Simulation summary

With r2SCAN+rVV10, we obtain for polar orthorhombic ZrO2 (space group 29) with a cation-site Ti fraction of 6.25% ((001)-oriented film at -1% epitaxial strain, biaxial, one Zr30Ti2O64 special quasirandom structure, uniform switching through the Pbcm phase, oxygen ions passing through the cation planes) (remark: not checked against measurements) a ferroelectric switching barrier of 113.6 meV per formula unit, an energy of the polarization-reversed state with respect to the starting state, for a fixed dopant arrangement of 0.1 meV per formula unit and a P_sp (half the switching charge along c) of 66.1 μC/cm².
Calculations on Sc-doped wurtzite GaN with Sc on 25% of cation sites (unstressed, one Ga36Sc12N48 SQS, uniform polarity inversion across the flat-layer hexagonal state) with HSE06 on r2SCAN+rVV10 geometries (remark: not checked against measurements) yield a ferroelectric switching barrier of 276.1 meV per formula unit.
Calculations on polar orthorhombic (Pca21) Hf0.5Zr0.5O2 with Ga on 6.25% of the cation sites, Sc on 6.25% of the cation sites and compensating vacancies on 3.12% of the O sites (stress-free, one quasi-random Hf14Zr14Ga2Sc2O62 cell, uniform polarization reversal with oxygen crossing the cation planes, through Pbcm) with DFT-LDA (remark: not checked against measurements; a more distorted form of the stress-free polar phase is lower; includes an atom's hop to another site) yield a ferroelectric switching barrier of 135.7 meV per formula unit, an energy of the polarization-reversed state with respect to the starting state, for a fixed dopant arrangement of 7.8 meV per formula unit and a P_sp (half the switching charge along c) of 73.7 μC/cm².
With GGA-PBEsol, we obtain for polar Pca2₁ ZrO2 containing Al on 6.25% of cation sites together with compensating O-site vacancies on 1.56% of O sites ((111) layer under equibiaxial strain of -1%, one Zr30Al2O63 special quasi-random cell, domain-wall-free switching with interchange of spacer and polar sublayers) (remark: not checked against measurements; the polar phase is strongly distorted) a ferroelectric switching barrier of 19.7 meV per formula unit, an energy of the polarization-reversed state with respect to the starting state, for a fixed dopant arrangement of 16.1 meV per formula unit and a P_sp (half the switching charge along c) of 40.0 μC/cm².
Calculations on polar Pca2₁ ZrO2 containing Sr on 3.12% of cation sites together with compensating O-site vacancies on 1.56% of O sites ((001)-oriented film at -2% epitaxial strain, biaxial, one Zr31SrO63 special quasirandom structure, uniform switching through the Pbcm phase, oxygen ions passing through the cation planes) with HSE06 on r2SCAN+rVV10 geometries (remark: not checked against measurements) yield a ferroelectric switching barrier of 140.8 meV per formula unit.
With GGA-PBEsol, we obtain for orthorhombic (oIII, Pca2_1) Hf0.5Zr0.5O2 with 1.56% of its oxygen sites left vacant without charge compensation ((001)-oriented film at -2% epitaxial strain, biaxial, one Hf16Zr16O63 special quasirandom structure, uniform switching through the Pbcm phase, oxygen ions passing through the cation planes) (remark: not checked against measurements) a ferroelectric switching barrier of 123.5 meV per formula unit, an energy of the polarization-reversed state with respect to the starting state, for a fixed dopant arrangement of 0.0 meV per formula unit and a P_sp (half the switching charge along c) of 65.3 μC/cm².
With r2SCAN+rVV10, we obtain for Sc-doped wurtzite AlN with Sc on 8.33% of cation sites ((0001) film, -1% biaxial strain, one Al44Sc4N48 SQS, lowest-barrier unconstrained switching path found, 48 f.u.) (remark: not checked against measurements) a ferroelectric switching barrier of 85.9 meV per formula unit.
Calculations on wurtzite ZnO:Mg with 50% cation substitution and Mg columns running along the c axis (zero stress, Zn24Mg24O48 supercell, homogeneous polarization switching via the layered hexagonal phase) with DFT-LDA (remark: not checked against measurements) yield a ferroelectric switching barrier of 38.6 meV per formula unit and an energy of the polarization-reversed state with respect to the starting state, for a fixed dopant arrangement of 0.0 meV per formula unit.
Calculations on wz-AlN:Mg,Ta with 16.7% Mg and 8.33% Ta as percentages of all cation sites ((0001) film, +1% biaxial strain, one Al36Mg8Ta4N48 SQS, lowest-barrier unconstrained switching path found, 48 f.u.) with r²SCAN (remark: not checked against measurements) yield a ferroelectric switching barrier of 74.9 meV per formula unit.
Calculations on Y-doped wurtzite Al0.67Sc0.33N with Y on 8.33% of cation sites (unstressed, one Al28Sc16Y4N48 SQS, uniform polarity inversion across the flat-layer hexagonal state) with GGA-PBEsol (remark: not checked against measurements) yield a ferroelectric switching barrier of 58.3 meV per formula unit and an energy of the polarization-reversed state with respect to the starting state, for a fixed dopant arrangement of 3.9 meV per formula unit.
With r2SCAN+rVV10, we obtain for polar orthorhombic HfO2 (space group 29) with a cation-site Ce fraction of 6.25% ((111) film, +2% biaxial strain, Hf30Ce2O64 SQS cell, homogeneous polarization switching via the tetragonal phase) (remark: not checked against measurements) a ferroelectric switching barrier of 54.6 meV per formula unit, an energy of the polarization-reversed state with respect to the starting state, for a fixed dopant arrangement of -2.4 meV per formula unit, a P_sp (half the switching charge along c) of 46.2 μC/cm² and a P_s along the film normal of 26.3 μC/cm².
With GGA-PBEsol, we obtain for Lu-doped wurtzite AlN with Lu on 8.33% of cation sites ((0001) film, -1% biaxial strain, one Al44Lu4N48 SQS, lowest-barrier unconstrained switching path found, 48 f.u.) (remark: not checked against measurements) a ferroelectric switching barrier of 79.7 meV per formula unit.